## NiRuTaO₆ (space group Pmn2₁, #31)
r2SCAN+U results
calculated density: 7.38 g/cm³
decomposition energy (negative if stable): 12 meV/atom

## Ni₂B (space group P6₂22, #180)
DFT-r2SCAN results
calculated density: 8.32 g/cm³
decomposition energy (negative if stable): 27 meV/atom
cohesive energy: 5.43 eV atom⁻¹
DOS at the Fermi level: 0.65 per eV per atom
observed: Ni2B (tetragonal, I4/mcm): density 8.05 g/cm³ (theoretical density)

## Sr₃CoTaO₇ (space group I4mm, #107)
r2SCAN+U results
calculated density: 6.27 g/cm³
decomposition energy (negative if stable): 40 meV/atom

## V₆SiC₃ (space group P2₁/m, #11)
DFT-r2SCAN results
calculated density: 5.68 g/cm³
decomposition energy (negative if stable): 91 meV/atom
cohesive energy: 6.10 eV atom⁻¹
DOS at the Fermi level: 0.54 per eV per atom

## SrAlSbO₄ (space group P2₁/c, #14)
DFT-r2SCAN results
calculated density: 4.77 g/cm³
decomposition energy (negative if stable): 44 meV/atom
cohesive energy: 5.39 eV atom⁻¹

## Ba₂OSe (space group Pmmn, #59)
r2SCAN+rVV10 results
calculated density: 5.26 g/cm³
decomposition energy (negative if stable): 25 meV/atom
cohesive energy: 5.09 eV atom⁻¹

## Mg₃Ru₂In₅ (space group Cmme, #67)
DFT-r2SCAN results
calculated density: 5.97 g/cm³
decomposition energy (negative if stable): 37 meV/atom
cohesive energy: 3.13 eV atom⁻¹
DOS at the Fermi level: 0.47 per eV per atom

## Al₂C (space group P-3, #147)
DFT-r2SCAN results
calculated density: 2.89 g/cm³
decomposition energy (negative if stable): 65 meV/atom
cohesive energy: 5.04 eV atom⁻¹
DOS at the Fermi level: 0.13 per eV per atom

## CoMoF₇ (space group P2₁/m, #11)
r2SCAN+U+rVV10 results
calculated density: 3.64 g/cm³
decomposition energy (negative if stable): 40 meV/atom

## Ba₃LaCuAs₄ (space group P2/c, #13), spin-restricted
DFT-r2SCAN results
calculated density: 5.27 g/cm³
cohesive energy: 4.05 eV atom⁻¹

## MgTaO₃ (space group P-3c1, #165)
DFT-r2SCAN results
calculated density: 7.80 g/cm³
decomposition energy (negative if stable): 50 meV/atom
cohesive energy: 6.58 eV atom⁻¹

## Rb₂(NH₂)Cl (space group P2₁/m, #11)
r2SCAN+rVV10 results
calculated density: 2.86 g/cm³
cohesive energy: 3.11 eV atom⁻¹

## K2NiF4-type Ba₂SnO₄
DFT-r2SCAN results
calculated density: 6.60 g/cm³
decomposition energy (negative if stable): -30 meV/atom
cohesive energy: 5.28 eV atom⁻¹
observed: Ba2SnO4 (I4/mmm): density 6.4 g/cm³ (nanostructure, experimental, nanocrystalline powder, hydrostatic in toluene)

## ZrMnAu2 (space group P4/nmm)
DFT-r2SCAN results
calculated density: 12.42 g/cm³
decomposition energy (negative if stable): 42 meV/atom
cohesive energy: 4.43 eV atom⁻¹
DOS at the Fermi level: 0.40 per eV per atom

## NiFe5B16N16S6 (space group C2)
DFT-r2SCAN results
calculated density: 2.73 g/cm³
decomposition energy (negative if stable): 21 meV/atom
cohesive energy: 6.16 eV atom⁻¹
DOS at the Fermi level: 0.06 per eV per atom

## Cu₂SiO₃(SeO₃) (space group C2, #5)
r2SCAN+rVV10 results
calculated density: 4.60 g/cm³
decomposition energy (negative if stable): 90 meV/atom
cohesive energy: 4.69 eV atom⁻¹

## La₃AcAl₄O₁₂ (space group Cmmm, #65)
DFT-HSE06 results
calculated density: 7.14 g/cm³
decomposition energy (negative if stable): 4 meV/atom

## Y₃MnC₄ (space group Immm, #71)
DFT-r2SCAN results
calculated density: 5.47 g/cm³
decomposition energy (negative if stable): 94 meV/atom
cohesive energy: 6.11 eV atom⁻¹
DOS at the Fermi level: 0.40 per eV per atom

## Na₂WTcO₆ (space group P2₁/c, #14)
r2SCAN+U results
calculated density: 6.28 g/cm³

## Co₂IrSn (space group P2₁/m, #11)
DFT-r2SCAN results
calculated density: 12.59 g/cm³
decomposition energy (negative if stable): 223 meV/atom
cohesive energy: 4.86 eV atom⁻¹
DOS at the Fermi level: 0.46 per eV per atom

## Ga6Se (space group R-3m)
DFT-r2SCAN results
calculated density: 4.97 g/cm³
decomposition energy (negative if stable): 61 meV/atom
cohesive energy: 2.93 eV atom⁻¹

## alpha-quartz GeO2 (space group P3221)
DFT-r2SCAN results
calculated density: 4.26 g/cm³
cohesive energy: 4.95 eV atom⁻¹
observed: density 4.228 g/cm³ (hexagonal, α-quartz type), cohesive energy 4.9094 eV per atom (hexagonal, 0 K)

## L12 Ni₃Pt (space group Pm-3m, #221)
DFT-r2SCAN results
calculated density: 12.97 g/cm³
decomposition energy (negative if stable): -10 meV/atom
cohesive energy: 4.98 eV atom⁻¹
DOS at the Fermi level: 1.28 per eV per atom

## TbTm₄OsTe₄ (space group Cm, #8)
r2SCAN+rVV10 results
calculated density: 9.07 g/cm³
decomposition energy (negative if stable): 35 meV/atom
DOS at the Fermi level: 0.31 per eV per atom